WC predicts that TaW2Mo3N6 (P3m1) has an electronic density of states near the Fermi level (within about 0.4 eV) of 0.687 states/eV per atom.

WC gives Si6C5Ge (Cm) (remark: doubtful) an electronic density of states near the Fermi level (within about 0.4 eV) of 0.104 states/eV per atom.

DFT-LDA predicts that RhCo6Ni5 (P3m1) has an electronic density of states near the Fermi level (within about 0.4 eV) of 1.264 states/eV per atom, a DOS spin polarization near EF of -51.16 % and a max. atomic spin moment ms of 1.613 μB.

GGA-PBEsol gives Ge2Au2Te5 (P-3m1) (P-3m1 atomic arrangement with 29% mixed pairs) an electronic density of states near the Fermi level (within about 0.4 eV) of 0.430 states/eV per atom.